Simulation summary

SnMg6Ca3GeSi3 (P6_3) (carriers: holes, per-atom: 0.1) was studied in r2SCAN, where its logarithmic average phonon frequency ω_log at 0.1 holes per atom in r2SCAN equals 13.3 meV.